DFT results

When one He atom in a-SiO2 is calculated with r2SCAN on r2SCAN+rVV10 geometries (remark: not checked against measurements; a learned potential made the glass), the solution energy at the most stable site (relative to the free gas, negative if bound, median of 5 cells) is -0.01 eV. When the gas-phase silylation reaction Nb(CH3)3Cl2 + SiH4 → Nb(SiH3)(CH3)3Cl + HCl is calculated with ωB97X-D3(BJ), the molar reaction entropy ΔrS at T = 298 K and p = 1 bar is 2.6 J/(mol K) and the zero-point energy difference (products minus reactants) is -1.9 kJ mol⁻¹. We ran r2SCAN-D4//PBE0-D3(BJ) on the gas-phase reaction CoCp(chd) + H2 → CoH(chd) + CpH (chd: 1,3-cyclohexadiene) (remark: not checked against measurements; the saddle lies below the separated products; the products need a change of spin; oxidative addition wasn't searched) and found that its ΔH‡ (298 K), one step, relative to separated reactants is 184.1 kJ mol⁻¹. We ran PBE0-D3(BJ)//ωB97X-D3(BJ) on the gas-phase dissociative ionization e⁻ + ZnEtBr → ZnEt + Br⁺ + 2 e⁻ (remark: not checked against measurements) and found that its 0 K thermochemical limit for the reaction is 15.79 eV. When an O atom (bonded to 2 In and 1 Ga at 1.86 to 2.20 Å) in amorphous In-Ga-Zn-O (In:Ga:Zn = 2:3:1) (melt-quench model no. 1, without defects) is calculated with HSE06 on r2SCAN geometries (remark: such values missed their lab check; a learned potential made the glass; the sign means little, as η is near 1), the oxygen-17 quadrupolar coupling C_Q is 4.57 MHz. When one impact of a neutral 25 eV He atom on clean W(100) (incident at 90° to the surface plane, undeflected path 0.81 and 1.67 Å from W atoms at the top and 1.5 Å below it, respectively, target temperature 0 K, depth increasing inward from the highest host atom) is calculated with r2SCAN molecular dynamics (remark: one trajectory, not a mean), the Ek(slab) after 12.5 fs is 0.60 eV, the Ek(slab) after 14.6 fs is 0.62 eV, the Ek(slab) after 22.4 fs is 1.79 eV, the Ek(slab) after 27.5 fs is 3.25 eV, the Ek(slab) after 30.2 fs is 4.72 eV and the Ek(slab) after 41.2 fs is 6.67 eV. We ran r2SCAN+rVV10//rev-vdW-DF2 on the transformation of surface-bound MoO(NH) into surface-bound Mo(OH)N on the Mo/N-terminated (001) facet of β-phase Mo2N (remark: this method puts whole depositions too far uphill) and found that its ΔE_rxn (species adsorbed separately) is 0.81 eV. When the addition of one C3H6NO3⁻ ligand to [Cu(H2O)4]⁺ in water to form neutral [Cu(C3H6NO3)(H2O)2] with loss of 2 H2O (ligand, in any protonation state: L-serinate) is calculated with ωB97M-V/SMD//B3LYP-D4 with no outer waters (remark: this method missed its lab check; the method's mean absolute error on like measurements is 8.1 log units; a structure keeps a stray imaginary mode), the decadic logarithm of the complexation constant at 25 °C is 9.2 and the standard Gibbs free energy change for the reaction at 25 °C is -52.7 kJ mol⁻¹. We ran B2GP-PLYP-D3(BJ)//ωB97X-D3(BJ) on the gas-phase dissociation NbOCl → NbO + Cl (remark: not checked against measurements) and found that its energy required to break the bond at T = 0 K is 4.51 eV. When interstitial B at the coincidence interface of NiAl(110) with Si-terminated 3C-SiC(111) (one solute atom per 1.16 nm², matched at 10:14 surface cells, rotated by 10.9°, SiC strained by 1.4% and -0.6%) is calculated with r²SCAN (remark: not checked against measurements; an idealized interface, with no sites tried inside the SiC), the lowest segregation energy relative to an interstitial site in bulk NiAl (negative = favored) is -2.93 eV. When gaseous AsH2Cl (name: chloroarsine) is calculated with ωB97M-V without VV10//ωB97X-D3(BJ) (remark: not checked against measurements), the rotationally averaged electronic polarisability in the static limit is 7.10 Å3. When the reaction Hf(NMe2)4 → Hf(NMe2)3* + NMe2* (Hf(NMe2)4 = tetrakis(dimethylamido)hafnium) at a full inhibitor layer of pyridine (bound by pyridine → C5H4N* + H*; 3.8 per nm²) on bare C54-phase TiSi2(001) (supercell area 1.57 nm², p_gas = 10 Pa) is calculated with transition-state theory on rev-vdW-DF2//r2SCAN+rVV10 (remark: not checked against measurements; an unconfirmed saddle; the inhibitors move aside, over an unknown barrier; the product can fall back, so it assumes a further step that takes 1 s; the slab has a lower form; with estimated vibrations), the log10 of the net rate per site in s⁻¹ at 150 °C, for this reaction in the absence of competing ones is -33.6, the log10 of the net rate per site in s⁻¹ at 250 °C, for this reaction in the absence of competing ones is -29.4 and the log10 of the net rate per site in s⁻¹ at 350 °C, for this reaction in the absence of competing ones is -27.7.